DFT results

Q: What does DSH give for a neutral Li interstitial in Al2Ti2GeO9 (C2/m) (56-atom cell)?
A: The computed widest gap near the Fermi level is 2.846 eV, the computed gap between filled and empty levels is 2.646 eV, the net spin moment of the cell is 1 μB and the largest spin moment on one atom is 0.432 μB.